{"formula": "BF* + H* -> HF* + B* step on the Ir(111) slab", "xc": "harmonic transition-state theory on RPBE//rev-vdW-DF2", "remark": "the saddle is only one stage's, and another may be higher; DFT didn't follow the whole path", "base-10 logarithm of the per-site forward rate constant in s⁻¹ at 200 °C and unit coverages": -11.2, "base-10 logarithm of the per-site forward rate constant in s⁻¹ at 300 °C and unit coverages": -7.0, "base-10 logarithm of the per-site forward rate constant in s⁻¹ at 400 °C and unit coverages": -4.0, "base-10 logarithm of the per-site reverse rate constant in s⁻¹ at 300 °C and unit coverages": 10.0}
{"formula": "the reaction Al(C2H5)Cl* → AlCl* + C2H5* on Al/Rh-terminated RhAl(110)", "xc": "harmonic transition-state theory on RPBE//rev-vdW-DF2", "log10 kf(200 °C) in s⁻¹": 5.3, "log10 kf(300 °C) in s⁻¹": 6.5, "log10 kf(400 °C) in s⁻¹": 7.4, "base-10 logarithm of the per-site reverse rate constant in s⁻¹ at 300 °C and unit coverages": 7.4}
{"formula": "the reaction Ru(acac)2(CO)2* → Ru(CH3C(O)CHC(CH2)O)(acac)(CO)2* + H* on Ru(0001) precovered with 5.0 H per nm²", "case": "1.59 nm² cell, acac: acetylacetonate", "xc": "harmonic transition-state theory on RPBE//rev-vdW-DF2", "remark": "the search may have missed a lower arrangement of the layer; may be too fast, as any rise to the separated fragments isn't counted; the reactant is unbound in this method, so this means little", "log10 kf(200 °C) in s⁻¹": 12.5, "log10 kf(300 °C) in s⁻¹": 12.5, "log10 kf(400 °C) in s⁻¹": 12.6}
{"formula": "the reaction AlH2(hfac)* → AlH(hfac)* + H* on Rh(111)", "case": "hfac: hexafluoroacetylacetonate", "xc": "harmonic transition-state theory on r2SCAN+rVV10//rev-vdW-DF2", "remark": "the same calculation in rev-vdW-DF2 missed its lab check on barriers; the barrier may be too low, as DFT didn't follow the whole path; the slab's lower magnetic state isn't used", "log10 kf(200 °C) in s⁻¹": 13.0, "log10 kf(300 °C) in s⁻¹": 13.0, "log10 kf(400 °C) in s⁻¹": 13.0, "base-10 logarithm of the per-site reverse rate constant in s⁻¹ at 300 °C and unit coverages": 6.1, "log10 of the reaction probability per incident gas molecule at 300 °C": 0.0}
{"formula": "Ru(CO)₅(a) → Ru(CO)₄(a) + CO(a) at the Al-terminated RuAl(100) surface", "xc": "harmonic transition-state theory on optB88-vdW//rev-vdW-DF2", "remark": "the same calculation in rev-vdW-DF2 missed its lab check on barriers", "log10 kf(200 °C) in s⁻¹": 13.0, "log10 kf(300 °C) in s⁻¹": 13.1, "log10 kf(400 °C) in s⁻¹": 13.1, "base-10 logarithm of the per-site reverse rate constant in s⁻¹ at 300 °C and unit coverages": 6.4, "log10 of the reaction probability per incident gas molecule at 300 °C": 0.0}
{"formula": "reaction MoH2Cp2* + H* → MoH2(Cp)* + CpH* on Mo(110) precovered with 11.4 H per nm²", "case": "A = 1.75 nm²", "xc": "harmonic transition-state theory on optB88-vdW//rev-vdW-DF2", "remark": "the same calculation in rev-vdW-DF2 missed its lab check on clean surfaces' barriers; an adsorbed state may be short-lived; the barrier may be far too high, as the path may not begin at the reactant's lowest pose; the barrier may be too low, as DFT didn't follow the whole path; DFT didn't follow the whole path; may be too fast, as any rise to the separated fragments isn't counted", "base-10 logarithm of the per-site forward rate constant in s⁻¹ at 200 °C and unit coverages": -5.3, "base-10 logarithm of the per-site forward rate constant in s⁻¹ at 300 °C and unit coverages": -2.1, "base-10 logarithm of the per-site forward rate constant in s⁻¹ at 400 °C and unit coverages": 0.2}
{"formula": "reaction cyclo[CH(SiCl2)CHCHCHCH]* → (Cp)* + SiCl2* on Ni/Si-terminated NiSi(010) (axes b < a < c)", "xc": "harmonic transition-state theory on rev-vdW-DF2", "remark": "this method missed its lab check on barriers", "log10 kf(200 °C) in s⁻¹": 3.1, "log10 kf(300 °C) in s⁻¹": 4.8, "log10 kf(400 °C) in s⁻¹": 6.0, "base-10 logarithm of the per-site reverse rate constant in s⁻¹ at 300 °C and unit coverages": 3.4}
{"formula": "the reaction Rh(CH2CHCH2)(CO)2* → Rh(CH2CHCH)(CO)2* + H* on Si-terminated MnP-type RhSi(011) (axes b < a < c)", "xc": "harmonic transition-state theory on rev-vdW-DF2", "remark": "this method missed its lab check on barriers; a lower path, on which other bonds change too, may exist", "log10 kf(200 °C) in s⁻¹": 1.0, "log10 kf(300 °C) in s⁻¹": 3.3, "log10 kf(400 °C) in s⁻¹": 4.9, "base-10 logarithm of the per-site reverse rate constant in s⁻¹ at 300 °C and unit coverages": 2.1, "log10 of the reaction probability per incident gas molecule at 300 °C": 0.0}